DFT results

| formula | system | theory | remark | Ir 4f7/2 core-electron binding energy (CEBE) from E$_F$ on a scale anchored to one measured line [eV] | Ir 4f7/2 CLS relative to the substrate component [eV] |
|---|---|---|---|---|---|
| clean Ir(111) surface | surface Ir atom (bonded to 9 Ir, and to C of the adsorbate; 0.1 Å above the adsorbate-free surface's top heavy atom) beside reacted ZnMe2 (split into CH3Zn (on Ir) and CH3 (on Ir)), coverage 0.98 per nm² | RPBE ΔSCF on r²SCAN+rVV10 geometries | its lab check passed, but had no case like this; other products may be lower | 60.49 | -0.32 |